MACE-MPA-0 (machine-learned potential) run on Ti7Cu3Al4 in P4mm finished: V/N = 15 Å³/atom